Calculated properties

niobium disilicide (NbSi2) (P6_222, No. 180), interstitial C diffusion, highest-energy transition state of (001) in-plane migration, C with 2 Si and 1 Nb neighbors by r2SCAN => vibrational energy ħω of C in the fixed host (lower of two modes across the path) 50 meV, vibrational energy ħω of C in the fixed host (higher of two modes across the path) 100 meV
Ta4N5 (I4/m), C migration by the interstitial mechanism, on the way C takes a site of N and pushes that atom out, at the highest saddle for diffusion in three dimensions, C next to 2 N by r2SCAN => vibrational energy ħω of C in the fixed host (lower of two modes across the path) 87 meV, vibrational energy ħω of C in the fixed host (higher of two modes across the path) 128 meV